DFT results

r²SCAN ΔSCF run on amorphous-phase InGaZnO4, Zn atom (with a share of the trapped electrons; neighbours O at 1.96, 1.98 and 2.18 Å; nearest metal In at 2.78 Å; 4.15 Å from the defect) at interstitial H (charge -1; as a hydroxyl; nearest metals Zn at 2.4 Å, Ga at 2.5 Å, Ga at 2.7 Å, Zn at 2.9 Å and Zn at 2.9 Å) (remark: not checked against measurements; a learned potential made the glass; it may ionize in a larger cell; metals trap two of the electrons, and in HSE06 such forms are almost never as stable as charge +1; without the cell's charged background, about 0.2 eV higher per unit of positive charge) finished: ΔBE(Zn 2p) relative to the Zn mean in the defect-free film = -0.45 eV